DFT results

[r2SCAN-D4//ωB97X-D3(BJ)] Cl⁻ production by DEA to gas-phase SiF2Cl2 with SiF2Cl as the neutral fragment (remark: not checked against measurements): thermochemical threshold E_th(0 K) = 1.24 eV
[rev-vdW-DF2//r2SCAN+rVV10] Si(100)-p(2×2) + 5.1 F/nm², adsorbed on the bare buckled-dimer surface, removal of one surface atom as SiF4(g), 1.18 nm² cell (remark: not checked against measurements; an upper bound): energy required for removal at the least strongly held site found, any ligands being taken from the surface = 3.78 eV